DFT results

| Crystal | Space group | Method | Result |
|---|---|---|---|
| Na3Ac3US8 | R-3m, rhombohedral | r2SCAN+rVV10 | net magnetization 0.056 T |
| V3Ni7 | C2/m | DFT-r2SCAN | net magnetization 0.32 T; spin polarization P at the Fermi energy 24 % |